First-principles data

- Nb2O4(TeO3) in C2: r²SCAN+D4 E_f -2.3 eV per atom